{"compound": "neutral Ne atom interacting with a neutral Si atom in vacuum", "system": "lowest electronic state found, relative to the separate atoms", "method": "scalar-relativistic LDA", "remark": "not checked against measurements", "E_int at R = 0.8 Å [eV]": 84.48, "E_int at R = 0.9 Å [eV]": 49.21, "E_int at R = 1 Å [eV]": 29.19, "E_int at R = 1.1 Å [eV]": 17.69, "E_int at R = 1.2 Å [eV]": 10.96, "E_int at R = 1.3 Å [eV]": 6.945}
{"compound": "neutral Mn atom interacting with a neutral Pt atom in vacuum", "system": "lowest electronic state found, relative to the separate atoms", "method": "scalar-relativistic CCSD(T)", "remark": "not checked against measurements; lacks spin-orbit coupling, which matters here", "E_int at R = 1 Å [eV]": 147.8, "E_int at R = 1.1 Å [eV]": 90.69, "E_int at R = 1.2 Å [eV]": 55.70, "E_int at R = 1.3 Å [eV]": 34.38, "E_int at R = 1.4 Å [eV]": 21.45, "E_int at R = 1.5 Å [eV]": 12.78}
{"compound": "neutral Ru atom interacting with a neutral Ag atom in vacuum", "system": "lowest electronic state found, relative to the separate atoms", "method": "scalar-relativistic PBE0", "remark": "not checked against measurements", "E_int at R = 1.4 Å [eV]": 35.94, "E_int at R = 1.5 Å [eV]": 23.47, "E_int at R = 1.6 Å [eV]": 15.25, "E_int at R = 1.8 Å [eV]": 5.820, "E_int at R = 2 Å [eV]": 1.406, "E_int at R = 2.2 Å [eV]": -0.494}
{"compound": "neutral Na atom interacting with a neutral Xe atom in vacuum", "system": "lowest electronic state found, relative to the separate atoms", "method": "scalar-relativistic ωB97M-V", "remark": "not checked against measurements", "E_int at R = 1.2 Å [eV]": 51.29, "E_int at R = 1.3 Å [eV]": 37.06, "E_int at R = 1.4 Å [eV]": 27.24, "E_int at R = 1.5 Å [eV]": 20.12, "E_int at R = 1.6 Å [eV]": 14.83, "E_int at R = 1.8 Å [eV]": 7.943}
{"compound": "neutral In atom interacting with a neutral Pb atom in vacuum", "system": "lowest electronic state found, relative to the separate atoms", "method": "scalar-relativistic CCSD(T)", "remark": "not checked against measurements; lacks spin-orbit coupling, which matters here", "E_int at R = 2 Å [eV]": 3.861, "E_int at R = 2.2 Å [eV]": 0.791, "E_int at R = 2.4 Å [eV]": -0.870, "E_int at R = 2.6 Å [eV]": -1.588}
{"compound": "an isolated pair of neutral Cr and Au atoms", "system": "lowest electronic state found, relative to the separate atoms", "method": "scalar-relativistic Hartree-Fock", "remark": "not checked against measurements", "E_int at R = 0.7 Å [eV]": 741.1, "E_int at R = 0.8 Å [eV]": 429.4, "E_int at R = 0.9 Å [eV]": 259.5, "E_int at R = 1 Å [eV]": 162.2, "E_int at R = 1.1 Å [eV]": 104.1, "E_int at R = 1.2 Å [eV]": 68.75}
{"compound": "neutral Cl atom interacting with a neutral As atom in vacuum", "system": "lowest electronic state found, relative to the separate atoms", "method": "scalar-relativistic r²SCAN", "remark": "not checked against measurements", "E_int at R = 1.1 Å [eV]": 62.72, "E_int at R = 1.2 Å [eV]": 39.76, "E_int at R = 1.3 Å [eV]": 24.21, "E_int at R = 1.4 Å [eV]": 13.87, "E_int at R = 1.5 Å [eV]": 7.119, "E_int at R = 1.6 Å [eV]": 2.774}
{"compound": "neutral Zn atom interacting with a neutral In atom in vacuum", "system": "lowest electronic state found, relative to the separate atoms", "method": "scalar-relativistic PBE0", "remark": "not checked against measurements", "E_int at R = 0.3 Å [eV]": 9104.8, "E_int at R = 0.35 Å [eV]": 6100.2, "E_int at R = 0.4 Å [eV]": 4267.7, "E_int at R = 0.45 Å [eV]": 3069.2, "E_int at R = 0.5 Å [eV]": 2186.5, "E_int at R = 0.6 Å [eV]": 1167.3}
{"compound": "neutral Rh atom interacting with a neutral Ba atom in vacuum", "system": "lowest electronic state found, relative to the separate atoms", "method": "scalar-relativistic MP2", "remark": "not checked against measurements", "E_int at R = 1.3 Å [eV]": 61.62, "E_int at R = 1.4 Å [eV]": 36.44, "E_int at R = 1.5 Å [eV]": 20.42}
{"compound": "neutral Ni atom interacting with a neutral Hg atom in vacuum", "system": "lowest electronic state found, relative to the separate atoms", "method": "scalar-relativistic LDA", "remark": "not checked against measurements", "E_int at R = 2.4 Å [eV]": -0.926}
{"compound": "neutral O atom interacting with a neutral F atom in vacuum", "system": "lowest electronic state found, relative to the separate atoms", "method": "scalar-relativistic PBE0", "remark": "not checked against measurements; the basis may hold a barely bound electron too tightly", "E_int at R = 0.7 Å [eV]": 47.63}
{"compound": "neutral V atom interacting with a neutral Tc atom in vacuum", "system": "lowest electronic state found, relative to the separate atoms", "method": "scalar-relativistic ωB97M-V", "remark": "not checked against measurements", "E_int at R = 0.6 Å [eV]": 934.7, "E_int at R = 0.7 Å [eV]": 523.4, "E_int at R = 0.8 Å [eV]": 289.8, "E_int at R = 0.9 Å [eV]": 163.7, "E_int at R = 1 Å [eV]": 93.56, "E_int at R = 1.1 Å [eV]": 52.80}
{"compound": "neutral V atom interacting with a neutral Br atom in vacuum", "system": "lowest electronic state found, relative to the separate atoms", "method": "scalar-relativistic LDA", "remark": "not checked against measurements", "E_int at R = 0.25 Å [eV]": 8544.8, "E_int at R = 0.3 Å [eV]": 5581.6, "E_int at R = 0.35 Å [eV]": 3867.2, "E_int at R = 0.4 Å [eV]": 2653.1, "E_int at R = 0.45 Å [eV]": 1852.9, "E_int at R = 0.5 Å [eV]": 1335.5}
{"compound": "neutral F atom interacting with a neutral Au atom in vacuum", "system": "lowest electronic state found, relative to the separate atoms", "method": "scalar-relativistic CCSD(T)", "remark": "not checked against measurements", "E_int at R = 0.6 Å [eV]": 586.4, "E_int at R = 0.7 Å [eV]": 334.9, "E_int at R = 0.8 Å [eV]": 198.9, "E_int at R = 0.9 Å [eV]": 120.5, "E_int at R = 1 Å [eV]": 72.77, "E_int at R = 1.1 Å [eV]": 42.90}
{"compound": "neutral Sc atom interacting with a neutral Rh atom in vacuum", "system": "lowest electronic state found, relative to the separate atoms", "method": "scalar-relativistic CCSD(T)", "remark": "not checked against measurements", "E_int at R = 1.3 Å [eV]": 19.04, "E_int at R = 1.4 Å [eV]": 8.804, "E_int at R = 1.5 Å [eV]": 2.574, "E_int at R = 1.6 Å [eV]": -1.100, "E_int at R = 1.8 Å [eV]": -4.231}
{"compound": "neutral Br atom interacting with a neutral Hf atom in vacuum", "system": "lowest electronic state found, relative to the separate atoms", "method": "scalar-relativistic CCSD(T)", "remark": "not checked against measurements", "E_int at R = 0.6 Å [eV]": 1567.1, "E_int at R = 0.7 Å [eV]": 868.5, "E_int at R = 0.8 Å [eV]": 515.1, "E_int at R = 0.9 Å [eV]": 319.8, "E_int at R = 1 Å [eV]": 203.4}
{"compound": "neutral Sr atom interacting with a neutral Zr atom in vacuum", "system": "lowest electronic state found, relative to the separate atoms", "method": "scalar-relativistic ωB97M-V", "remark": "not checked against measurements", "E_int at R = 2.2 Å [eV]": 1.924, "E_int at R = 2.4 Å [eV]": 1.063, "E_int at R = 2.6 Å [eV]": 0.523}
{"compound": "an isolated pair of neutral Mo and Ir atoms", "system": "lowest electronic state found, relative to the separate atoms", "method": "scalar-relativistic Hartree-Fock", "remark": "not checked against measurements; lacks spin-orbit coupling, which matters here", "E_int at R = 1.8 Å [eV]": 5.576, "E_int at R = 2 Å [eV]": 2.956}
{"compound": "neutral Ru atom interacting with a neutral Lu atom in vacuum", "system": "lowest electronic state found, relative to the separate atoms", "method": "scalar-relativistic MP2", "remark": "not checked against measurements", "E_int at R = 0.5 Å [eV]": 3488.6, "E_int at R = 0.9 Å [eV]": 345.9, "E_int at R = 1 Å [eV]": 202.3, "E_int at R = 1.1 Å [eV]": 118.8, "E_int at R = 1.2 Å [eV]": 69.19, "E_int at R = 1.3 Å [eV]": 39.07}
{"compound": "neutral Ti atom interacting with a neutral As atom in vacuum", "system": "lowest electronic state found, relative to the separate atoms", "method": "scalar-relativistic Hartree-Fock", "remark": "not checked against measurements", "E_int at R = 0.6 Å [eV]": 691.6, "E_int at R = 0.7 Å [eV]": 420.3, "E_int at R = 0.8 Å [eV]": 270.2, "E_int at R = 0.9 Å [eV]": 176.7, "E_int at R = 1 Å [eV]": 114.5, "E_int at R = 1.1 Å [eV]": 74.61}
{"compound": "neutral Tl atom interacting with a neutral Pb atom in vacuum", "system": "lowest electronic state found, relative to the separate atoms", "method": "scalar-relativistic PBE0", "remark": "not checked against measurements; lacks spin-orbit coupling, which matters here", "E_int at R = 1.2 Å [eV]": 179.3, "E_int at R = 1.3 Å [eV]": 117.2, "E_int at R = 1.4 Å [eV]": 76.25, "E_int at R = 1.5 Å [eV]": 49.71, "E_int at R = 1.6 Å [eV]": 32.36, "E_int at R = 1.8 Å [eV]": 13.41}
{"compound": "neutral Rb atom interacting with a neutral Re atom in vacuum", "system": "lowest electronic state found, relative to the separate atoms", "method": "scalar-relativistic LDA", "remark": "not checked against measurements", "E_int at R = 0.8 Å [eV]": 578.0, "E_int at R = 0.9 Å [eV]": 357.6, "E_int at R = 1 Å [eV]": 224.3}
{"compound": "neutral Sc atom interacting with a neutral Xe atom in vacuum", "system": "lowest electronic state found, relative to the separate atoms", "method": "scalar-relativistic MP2", "remark": "not checked against measurements", "E_int at R = 0.4 Å [eV]": 3525.2, "E_int at R = 0.45 Å [eV]": 2571.9, "E_int at R = 0.5 Å [eV]": 1915.8, "E_int at R = 0.6 Å [eV]": 1077.2, "E_int at R = 0.7 Å [eV]": 645.2, "E_int at R = 0.8 Å [eV]": 414.9}
{"compound": "an isolated pair of neutral Na and Lu atoms", "system": "lowest electronic state found, relative to the separate atoms", "method": "scalar-relativistic CCSD(T)", "remark": "not checked against measurements", "E_int at R = 1.2 Å [eV]": 41.89, "E_int at R = 1.3 Å [eV]": 28.89, "E_int at R = 1.4 Å [eV]": 20.18, "E_int at R = 1.5 Å [eV]": 14.16, "E_int at R = 1.6 Å [eV]": 9.999, "E_int at R = 1.8 Å [eV]": 5.275}
{"compound": "neutral He atom interacting with a neutral Kr atom in vacuum", "system": "lowest electronic state found, relative to the separate atoms", "method": "scalar-relativistic ωB97M-V", "remark": "the same calculation in r2SCAN missed its lab check on noble gases' repulsion below 80 eV", "E_int at R = 1.3 Å [eV]": 10.20, "E_int at R = 1.4 Å [eV]": 7.447, "E_int at R = 1.5 Å [eV]": 5.392, "E_int at R = 1.6 Å [eV]": 3.876, "E_int at R = 1.8 Å [eV]": 1.960, "E_int at R = 2 Å [eV]": 0.964}
{"compound": "an isolated pair of neutral P and Sr atoms", "system": "lowest electronic state found, relative to the separate atoms", "method": "scalar-relativistic CCSD(T)", "remark": "not checked against measurements", "E_int at R = 1.8 Å [eV]": 5.199, "E_int at R = 2 Å [eV]": 1.923, "E_int at R = 2.2 Å [eV]": 0.371}
{"compound": "an isolated pair of neutral Mn and Fe atoms", "system": "lowest electronic state found, relative to the separate atoms", "method": "scalar-relativistic MP2", "remark": "not checked against measurements; less sure, as one determinant describes the pair poorly; far from CCSD(T), as second order isn't enough", "E_int at R = 1.3 Å [eV]": 3.120, "E_int at R = 1.4 Å [eV]": -1.028, "E_int at R = 1.5 Å [eV]": -6.642, "E_int at R = 1.6 Å [eV]": 1.979}
{"compound": "neutral H atom interacting with a neutral B atom in vacuum", "system": "lowest electronic state found, relative to the separate atoms", "method": "scalar-relativistic ωB97M-V", "remark": "not checked against measurements", "E_int at R = 0.25 Å [eV]": 112.0, "E_int at R = 0.3 Å [eV]": 80.10, "E_int at R = 0.35 Å [eV]": 58.20, "E_int at R = 0.4 Å [eV]": 42.48, "E_int at R = 0.45 Å [eV]": 30.91, "E_int at R = 0.5 Å [eV]": 22.27}
{"compound": "an isolated pair of neutral Ne and Cd atoms", "system": "lowest electronic state found, relative to the separate atoms", "method": "scalar-relativistic MP2", "remark": "not checked against measurements", "E_int at R = 1.8 Å [eV]": 3.084, "E_int at R = 2 Å [eV]": 1.553, "E_int at R = 2.2 Å [eV]": 0.815, "E_int at R = 2.4 Å [eV]": 0.434, "E_int at R = 2.6 Å [eV]": 0.229, "E_int at R = 2.8 Å [eV]": 0.116}
{"compound": "neutral He atom interacting with a neutral Si atom in vacuum", "system": "lowest electronic state found, relative to the separate atoms", "method": "scalar-relativistic Hartree-Fock", "remark": "not checked against measurements", "E_int at R = 1.2 Å [eV]": 3.775, "E_int at R = 1.3 Å [eV]": 2.586, "E_int at R = 1.4 Å [eV]": 1.843, "E_int at R = 1.5 Å [eV]": 1.357, "E_int at R = 1.6 Å [eV]": 1.022, "E_int at R = 1.8 Å [eV]": 0.598}
{"compound": "neutral C atom interacting with a neutral Ca atom in vacuum", "system": "lowest electronic state found, relative to the separate atoms", "method": "scalar-relativistic MP2", "remark": "not checked against measurements", "E_int at R = 0.8 Å [eV]": 67.33, "E_int at R = 0.9 Å [eV]": 38.88, "E_int at R = 1 Å [eV]": 22.89, "E_int at R = 1.1 Å [eV]": 13.88, "E_int at R = 1.2 Å [eV]": 8.668, "E_int at R = 1.3 Å [eV]": 5.475}
{"compound": "neutral He atom interacting with a neutral O atom in vacuum", "system": "lowest electronic state found, relative to the separate atoms", "method": "scalar-relativistic r²SCAN", "remark": "not checked against measurements", "E_int at R = 0.6 Å [eV]": 17.45, "E_int at R = 0.7 Å [eV]": 8.930, "E_int at R = 0.8 Å [eV]": 5.159, "E_int at R = 0.9 Å [eV]": 3.535, "E_int at R = 1 Å [eV]": 2.867, "E_int at R = 1.1 Å [eV]": 2.626}